Calculated properties

formula; symmetry; method; ΔH_mix relative to Nb2O5 (C2/c) and Ta2O5 (C2/c) [meV per atom]
Ta3NbO10; P1; MACE-MPA-0 (machine-learned potential); 0.314
TaNbO5; P-1; MACE-MPA-0 (machine-learned potential); 0.471